Sb2CoNiO6 (No. 99) | BLYP | density of states within about 0.2 eV of the Fermi energy 0.420 states/eV per atom | spin polarization ratio near the Fermi energy -16.76 % | largest single-site spin moment (m_max) 0.699 Bohr magnetons
SrCaGe (Pnma), on the lattice of SrCaSn | DFT-PBE | ⟨dNN⟩ 3.260 Å | average nearest-neighbor distance at the 9-coordinate Ge site 3.461 Å